Calculated properties

Q: What does DFT (PBEsol) give for Al2Y2ScN5 [No. 160]?
A: The effective mass of electrons is 0.30 mₑ.

Q: What does GFN1-xTB (tight binding) give for Ni2CoSi6 [No. 164] (under biaxial strain of -1.5% in the (0001) plane)?
A: The strain energy E_s is 2.812 meV atom⁻¹ and the mean in-plane stress (negative in compression) is -1.600 GPa.